DFT results

Crystal; Case; Functional; Remark; EB(N 1s) (adsorbate-free surface E_vac = 0, calibrated to one experimental line) [eV]; N 1s binding energy shift relative to the substrate peak [eV]; N 1s final-state shift vs. the substrate line [eV]
clean β-Si₃N₄(0001) surface; "surface N atom (bonded to 2 Si, and to W of the adsorbate; 0.2 Å below the adsorbate-free surface's top heavy atom) beside the adsorbed product of the step WF5* → WF4* + F* (earlier: WF6 dissociates at its bond to F), coverage 0.67 × 10¹⁴ cm⁻²"; r²SCAN ΔSCF on r²SCAN+rVV10 geometries; "its lab check passed, but had no case like this; the surface is metastable, as it has a lower form; the product may have lower forms; less sure, as electrons probably drifted into a level that the hole pulls down"; 403.67; 1.04; -0.65